| Compound | Symmetry | System | Functional | Remark | Result |
|---|---|---|---|---|---|
| MgPb3Se2Te2 | R3m | -2% biaxial strain in the (10-10) plane | DFT-r2SCAN | - | volume per atom 29.3 Å³ per atom |
| GaVO4 | I41/a | - | DFT-PBEsol | - | static relative permittivity 10.3 |
| Ag2Ta2Se5S | Cm | -1% uniaxial strain along [010] | PET-OMAD-S (machine-learned potential) | - | volume per atom 20.0 Å³ per atom |
| CuAg3 | Pm-3m | - | WC | - | Fermi velocity averaged over the Fermi surface 9.723 10⁵ m/s |
| BaCaNb₂O₆ | P4/mmm | - | DFT-r2SCAN | - | volume per atom 13.3 Å³ per atom |
| Ca₄SbSe₂Cl | I4/mmm | lattice parameters set to Ca₄AsSe₂Cl values | DFT-HSE06 | - | calculated minimum direct band gap 1.868 eV; VRH shear modulus G 31.71 GPa; Young's modulus E in the Hill approximation 79.21 GPa; elastic stiffness c11 134.8 GPa; elastic stiffness c12 20.98 GPa; elastic stiffness c13 19.66 GPa |
| FeCo5Al4 | P4/mmm | at 15 GPa | DFT-PBEsol | - | unit-cell edge length a 2.762 angstrom; c lattice constant 13.77 angstrom; theoretical density 7.247 g cm⁻³; ⟨d_NN⟩ 2.383 angstrom; shortest Al–X distance (X in the first shell) 2.391 angstrom; maximum first-shell bond length around aluminum 2.407 angstrom |
| Zr₄S₂Se₅Te | P3m1 | -1.5% equibiaxial strain in (0001) | rev-vdW-DF2 | - | volume per atom 24.4 Å³ per atom |
| La2Bi4O8BrCl | I4/mmm | - | MACE-MPA-0 (machine-learned potential) | without LO-TO splitting | ω_max(Γ) 502 cm-1 |
| VSnSe3Te | Cm | - | OFR2 | doubtful | density of states within about 0.2 eV of the Fermi energy 0.534 states/eV per atom |
| InAlSb₂ | R3m | +2% equibiaxial strain in (0001) | rev-vdW-DF2 | - | lowest Γ-point phonon frequency excluding acoustic modes (imaginary reported as negative) 35.94 cm-1 |
| GeH₃Br | Cmc2₁ | - | HSE06+D3 | - | theoretical density 2.767 g cm⁻³; ⟨d_NN⟩ 1.683 angstrom; unit-cell edge length a 7.397 angstrom; unit cell dimension b 5.817 angstrom; c lattice constant 8.679 angstrom; average distance from the Ge site to its 3 nearest neighbors 1.516 angstrom |